DFT results

sapphire (Al2O3), vacancy–C defect pair (V_O–C_Al), total spin moment of 1 μB in the +2 charge state and 0 μB in the +1 charge state
functional: HSE06
remark: one charge is never the lowest (negative U); a lower electronic state was found; one vibration describes it poorly; such barriers missed their lab check, and real ones can be far lower
classical barrier to electron trapping by the defect in charge state +2, from configuration-coordinate curves: 2.16 eV
Marcus barrier height for electron trapping at the defect with charge +2: 0.57 eV
classical hole trapping barrier from configuration-coordinate potential energy curves, defect charge +1 before capture: 0.02 eV
activation barrier for capture of a hole at charge +1, Marcus model: 0.00 eV

the aqueous cleavage of the W-O bond of WO2(OH)-OWO2OH (a cluster model of WO3) by H3PO4, 1 further explicit water, etchant at 1 mol/L, a path on which the metal first binds the new group
functional: r2SCAN-D4/SMD//B3LYP-D4
remark: this method missed its lab check; the metal has fewer neighbors than in many solids, so may react far more easily than its film; the metal may hold too few waters; ωB97M-V's barriers on metals are below measured ones; forms with a further bridge, which can be much lower, were left out
Gibbs free energy barrier at 25 °C (largest rise from the reactants or any preceding minimum): 35.5 kJ/mol
log10 of the pseudo-first-order Eyring rate constant per bond in s⁻¹ at 25 °C and 1 mol/L etchant: 6.6

α-quartz SiO2 in P3221, S–C defect pair (S_O–C_O), charge +1, spin 1/2, about C1 symmetry, nucleus: O with 2 Si at 1.60 to 1.62 Å, 2.73 Å from the atom with the most spin
functional: r2SCAN on HSE06 geometries
¹⁷O nuclear quadrupole coupling e²Qq/h: -4.96 MHz
integrated spin magnetization in the atom's Voronoi volume: 0.022 electrons

saturated AlN(10-10) with one Al–NH2 bond per topmost Al and one N–H bond per topmost N, band of the rock of CH3 bonded to N (mixed with the antisymmetric N-C stretch of CH3 bonded to N; the 3rd highest in wavenumber of 3 such; 6 modes per cell) at the reacting site after the step N-H* + Hf(NMe2)4 → N-Hf(NMe2)3* + HNMe2, 0.9 nm² per periodic cell
functional: r2SCAN+rVV10
remark: noisy force constants; the product may have lower forms
intensity-weighted band center in the harmonic approximation: 1085 1/cm
harmonic vibrational frequency upon H-to-D isotopic substitution: 832 1/cm